| formula | system | method | remark | C_Q(¹⁷O) [MHz] | quadrupolar asymmetry parameter ηQ |
|---|---|---|---|---|---|
| amorphous oxide with a metal composition of In:Ga:Zn = 4:2:3 | O atom (bonded to 1 In and 3 Zn at 1.98 to 2.08 Å), pristine, quenched model 2 | r2SCAN | such values missed their lab check; a learned potential made the glass; the sign means little, as η is near 1 | 2.27 | 0.96 |